1. Be2HgS2Se in R3m: DFT-PBEsol elastic Debye temperature 315.8 K
2. IrAsTe in Pmn2_1, (100) plane strained biaxially by +2%: DFT-HSE06 volume 20.9 Å³/atom
3. AlZr4 in I4/m: HISS density of states within about 0.2 eV of the Fermi level 0.951 states/eV per atom, shear modulus (Hill average) 50.38 GPa, Young's modulus (Hill average) 129.1 GPa, elastic constant C11 151.2 GPa, elastic constant C12 72.20 GPa, elastic constant C13 73.37 GPa
4. ScSeCl in F-43m: PBEsol+SOC (remark: doubtful) hole mass (harmonic mean over directions) 0.499 m_e